With HISS, we obtain for a gallium–oxygen divacancy in indium gallium zinc oxide InGaZnO4 in No. 10 (ordered cation arrangement, O site bonded to 2 Ga and 2 Zn at 1.99 Å on average, net magnetization 2 μB (q = +1), 1 μB (q = 0)) (remark: one charge is never the lowest (negative U); such barriers missed their lab check, and real ones can be far lower) a Marcus barrier height for electron trapping at the defect with charge +1 of 0.32 eV and a Marcus barrier for valence-band hole capture by the 0 charge state of 0.00 eV.
With DD-r2SCAN, we obtain for a vacancy of C next to a vacancy of C in 4H-SiC in P63mc (on the quasi-cubic site of C and the quasi-cubic site of C, net spin 0 μB at charge 0 and 1 μB at charge -1) (remark: such barriers missed their lab check, and real ones can be far lower) a Marcus barrier height for electron trapping at the defect with charge 0 of 0.17 eV and a Marcus barrier for valence-band hole capture by the -1 charge state of 2.16 eV.
With DD-r2SCAN, we obtain for B incorporated on the Al sublattice in wurtzite AlN (spin-polarized, total moment 1 μB at charge state +1 and 0 μB at charge state 0) (remark: from an extrapolated curve; such barriers missed their lab check, and real ones can be far lower) a Marcus barrier height for electron trapping at the defect with charge +1 of 1.91 eV, a classical h⁺ capture barrier (CCD curve crossing, q_initial = 0) of 0.16 eV and a Marcus barrier for valence-band hole capture by the 0 charge state of 0.05 eV.
Calculations on Mg incorporated on the Hf sublattice in monoclinic HfO2 in No. 14 (spin-polarized, total moment 1 μB at charge state +1 and 0 μB at charge state 0) with HISS (remark: the same atoms are lower as another defect; from an extrapolated curve; such barriers missed their lab check, and real ones can be far lower) yield a Marcus barrier height for electron trapping at the defect with charge +1 of 2.30 eV.
Calculations on Hf incorporated on the Si sublattice neighboring the O vacancy in α-quartz SiO2 in No. 154 (total spin moment of 0 μB in the +2 charge state and 1 μB in the +1 charge state, with a metastable structure in the +1 charge state) with HSE06 (remark: it has rearranged away from the named sites; one charge is never the lowest (negative U); an unsure charge correction; one vibration describes it poorly; such barriers missed their lab check, and real ones can be far lower) yield a Marcus barrier for valence-band hole capture by the +1 charge state of 1.15 eV.
With r²SCAN, we obtain for Mo incorporated on the Zr sublattice in monoclinic ZrO2 in No. 14 (spin-polarized, total moment 1 μB at charge state +1 and 2 μB at charge state 0) (remark: such barriers missed their lab check, and real ones can be far lower) a Marcus barrier height for electron trapping at the defect with charge +1 of 0.36 eV.
With r²SCAN, we obtain for C incorporated on the N sublattice in beta-Si3N4 (3-coordinate N site, mean N–Si bond length 1.74 Å, spin-only moments 1 μB (charge 0) and 0 μB (charge -1), charge 0 in a higher-lying local minimum) (remark: such barriers missed their lab check, and real ones can be far lower) a Marcus barrier for valence-band hole capture by the -1 charge state of 0.16 eV.
With DD-r2SCAN, we obtain for Rh incorporated on the Ga sublattice in α-GaN (spin-polarized, total moment 1 μB at charge state +1 and 2 μB at charge state 0) (remark: such barriers missed their lab check, and real ones can be far lower) a Marcus barrier height for electron trapping at the defect with charge +1 of 0.91 eV and a Marcus barrier for valence-band hole capture by the 0 charge state of 0.38 eV.
Calculations on the Sn–vacancy pair in diamond cubic Si in No. 227 (spin-polarized, total moment 1 μB at charge state +1 and 2 μB at charge state 0) with HISS (remark: it has rearranged away from the named sites; the spin is unsure; the carrier changes its orbital on the way; such barriers missed their lab check, and real ones can be far lower) yield a Marcus barrier for valence-band hole capture by the 0 charge state of 0.09 eV.
With DD-r2SCAN, we obtain for As incorporated on the O sublattice in β-Ga2O3 (3-coordinate O site, mean O–Ga bond length 1.91 Å, spin-only moments 0 μB (charge +1) and 1 μB (charge 0), charge +1 in a higher-lying local minimum) (remark: a lower electronic state was found; one charge is never the lowest (negative U); one vibration describes it poorly; other motions may carry the capture; the host also self-traps holes; from an extrapolated curve; such barriers missed their lab check, and real ones can be far lower) a Marcus barrier for valence-band hole capture by the 0 charge state of 0.21 eV.
With DD-r2SCAN, we obtain for vanadium incorporated on the In sublattice in bixbyite In2O3 in No. 206 (In site surrounded by 6 O atoms averaging 2.19 Å away, m_tot(q = +1) = 1 μB, m_tot(q = 0) = 2 μB) (remark: the carrier changes its orbital on the way; the host also self-traps holes; such barriers missed their lab check, and real ones can be far lower) a Marcus barrier for valence-band hole capture by the 0 charge state of 0.37 eV.
Calculations on Rh incorporated on the Al sublattice in α-Al2O3 in No. 167 (spin-polarized, total moment 1 μB at charge state +1 and 0 μB at charge state 0) with r²SCAN (remark: such barriers missed their lab check, and real ones can be far lower) yield a Marcus barrier for valence-band hole capture by the 0 charge state of 0.01 eV.
With DD-r2SCAN, we obtain for Ga incorporated on the Si sublattice neighboring the Si vacancy in zinc-blende Si0.5Ge0.5 in No. 216 (ordered-alloy cell, N↑ − N↓ equivalent to 0 μB with defect charge +1 and 1 μB with defect charge 0) (remark: the same atoms are lower as another defect; such barriers missed their lab check, and real ones can be far lower) a Marcus barrier height for electron trapping at the defect with charge +1 of 1.99 eV, a classical h⁺ capture barrier (CCD curve crossing, q_initial = 0) of 0.00 eV and a Marcus barrier for valence-band hole capture by the 0 charge state of 0.00 eV.
Calculations on the O vacancy in zincite (ZnO) (spin-polarized, total moment 1 μB at charge state +1 and 0 μB at charge state 0) with r²SCAN (remark: one charge is never the lowest (negative U); from an extrapolated curve; such barriers missed their lab check, and real ones can be far lower) yield a Marcus barrier height for electron trapping at the defect with charge +1 of 0.00 eV, a classical h⁺ capture barrier (CCD curve crossing, q_initial = 0) of 0.07 eV and a Marcus barrier for valence-band hole capture by the 0 charge state of 0.07 eV.
Calculations on Ag on Ge's site in diamond-cubic Ge in Fd-3m (net spin 0 μB at charge +1 and 1 μB at charge 0) with r²SCAN (remark: the spin is unsure; the carrier changes its orbital on the way; depends on the cell's size; such barriers missed their lab check, and real ones can be far lower) yield a Marcus barrier height for electron trapping at the defect with charge +1 of 1.52 eV and a Marcus barrier for valence-band hole capture by the 0 charge state of 0.00 eV.
Calculations on Mn incorporated on the La sublattice in hexagonal La2O3 in No. 164 (total spin moment of 3 μB in the +1 charge state and 4 μB in the 0 charge state, with a metastable structure in the 0 charge state) with DD-r2SCAN (remark: one charge is never the lowest (negative U); the host also self-traps holes; such barriers missed their lab check, and real ones can be far lower) yield a Marcus barrier for valence-band hole capture by the 0 charge state of 0.03 eV.